formula & symmetry & system & theory & result & experimental value \\
\hline
BiNi2TaRe2O14 & P3 & - & r2SCAN+U+rVV10 & bulk modulus 54 GPa & - \\
Bi2Cr4O15 & C2 & - & r2SCAN+rVV10 & total magnetic moment per atom 0.00 μB/atom & - \\
Sc4SiTe4 & I4/m & - & DFT (r2SCAN) & formation energy per atom -1.15 eV/atom & - \\
Sr6PdTi5V12O48 & P-1 & - & DFT (r2SCAN) & formation energy per atom -2.85 eV/atom & - \\
(1 1 1)-oriented MoRe2Al surface & Fm-3m & - & DFT (r2SCAN) & surface formation energy 3.07 J/m² & - \\
(1 1 2)-oriented Y2Ge5 surface & Immm & - & DFT (r2SCAN) & surface formation energy 0.93 J/m² & - \\
(1 1 0)-oriented Ta4PtZn2 surface & I4/mmm & - & DFT (r2SCAN) & surface formation energy 2.09 J/m² & - \\
Sc2AlSi2 & P4/mbm & pair: Al Si & PET-MAD scaled to r2SCAN, in a cluster expansion on structures that the potential relaxed and DFT didn't & fractional antisite occupancy at 1000 K from a cluster expansion fitted to a machine-learning interatomic potential and scaled to DFT 0.0 %; ordering energy ΔE_ord (CE of a machine-learned interatomic potential, with scaling to DFT) 176 meV/atom & - \\
(0 0 1)-oriented Cs3Li2MgPSeS surface & P4/nmm & - & HSE06, as a correction to r2SCAN+rVV10 & ionization potential from the HSE06 hybrid functional 1.62 eV; electron affinity χ of the lowest-energy surface calculated with HSE06 -0.52 eV & - \\
ordered Tl4Al2SiTe1.5Se5.5 & P1 & - & r2SCAN+rVV10 & formation energy per atom -0.63 eV/atom & - \\
(1 0 1)-oriented Li17Zn15N16 surface & Cmm2 & - & DFT (r2SCAN) & surface formation energy 0.95 J/m² & - \\
Zr2Ge3Te & Cmcm & - & DFT (r2SCAN) & average volume per atom 21.1 A^3/atom & - \\
Sr5(PO4)3Cl (pentastrontium chloride tris(phosphate)) & P63/m & - & r2SCAN+U, at the ground state's structure & Eu²⁺ 5d level depth below the CBM (est.) 0.91 eV & - \\
(0 0 1)-oriented Ba4Sm2Cu5SbO14 surface & P4/mbm & - & DFT (r2SCAN) & surface formation energy 1.29 J/m² & - \\
BaTiN2 & Pbca & - & DFT (r2SCAN) & average volume per atom 17.0 A^3/atom & - \\
Bi2Si3O9 & P63/m & - & DFT (r2SCAN) & EST (hole) 0.31 eV; self-trapped hole level depth 1.60 eV & - \\
Mg9Ni6Ga4O21 & P-1 & - & r2SCAN+U & bulk modulus 170 GPa & - \\
La6Mg19Al4 & F-43m & - & DFT (r2SCAN) & average volume per atom 25.2 A^3/atom & - \\
YHf2WRe5 & C2221 & (311) surface & DFT (r2SCAN) & surface formation energy 2.90 J/m² & - \\
LaCoO3 (lanthanum cobaltate) & P-1 & - & r2SCAN+U & crystal density 7.11 g/cm3 & LaCoO3 (R-3c): density = 7280 kg/m³ (298 K, from lattice constants) \\
(0 0 1)-oriented Li2PrGe2 surface & I4/mmm & - & RPBE & non-dissociative N2 adsorption energy with the RPBE functional -0.34 eV & - \\
ordered Ba0.75Sr2.25BiBr3 & Pmmm & - & DFT (r2SCAN) & total magnetic moment per atom 0.00 μB/atom & - \\
(0001)-oriented Cd2Hf5N4 surface & P63/mmc & - & DFT (r2SCAN) & surface formation energy 0.81 J/m² & - \\
YCuTe2 & P-3m1 & - & DD-r2SCANH with spin-orbit coupling & offset of the lowest direct gap above the band gap computed with DD-r²SCANH 0.34 eV & - \\
Pd11Ag24Te & Cm & - & DFT (r2SCAN) & formation energy per atom -0.07 eV/atom & - \\
Ni4Zn3Ge & Im-3m & - & DFT (r2SCAN) & total magnetic moment per atom 0.00 μB/atom & - \\
pyrochlore bismuth tin oxide & - & - & hybrid DFT (HSE06) & calculated smallest valence-to-conduction band separation at the same k-point 4.22 eV; calculated Eg (with SOC) 3.37 eV; crystal density 8.56 g/cm3; signed distance to the hull of all other phases (positive above) 30 meV/atom & Bi2Sn2O7 (phase not stated): optical gap = 2.79 eV (powder, direct-transition Tauc plot, UV-vis diffuse reflectance) \\
Tl4SiCS6 & P-1 & (-111) surface & r2SCAN+rVV10 & surface formation energy 0.27 J/m² & - \\
HgAu2SnTe4 & I-42m & - & r2SCAN+rVV10 & average volume per atom 32.7 A^3/atom & - \\
KTlCS3 & Cc & - & r2SCAN+rVV10 & calculated smallest valence-to-conduction band separation at the same k-point 2.03 eV & - \\
ZrNbFe3Rh & P-6m2 & - & DFT (r2SCAN) & total magnetic moment per atom 0.02 μB/atom & - \\
CsY18Au38 & P4/mmm & - & DFT (r2SCAN) & surface energy of the most stable facet and termination 0.08 J/m²; work function of the most stable termination of the lowest-energy surface 1.29 eV & - \\